Calculated properties

Q: What does r2SCAN on HSE06 geometries give for a substitutional P impurity at the N site (P_N) in beta-silicon nitride in #176 (charge +1, spin 1/2, on the N site with 3 Si at a mean 1.73 Å, about C3h symmetry, nucleus: N with 3 Si at 1.76 Å, 2.78 Å from the atom with the most spin, mean of 2 alike) (remark: this charge is never the stable one; in a test radical the isotropic part was over 25% off the all-electron value)?
A: The isotropic ¹⁴N hyperfine coupling a is 20.1 MHz and the axial ¹⁴N hyperfine coupling b (A∥ = a + 2b) is 6.40 MHz.